Calculated properties

[r²SCAN] orthorhombic Cu2In in Cmcm, +1.5% biaxial strain in the (001) plane, other dimensions held: ⟨dNN⟩ = 2.593 Å, shortest bond length from In to its first coordination sphere = 2.721 Å, maximum first-shell In–neighbour separation r_max = 3.431 Å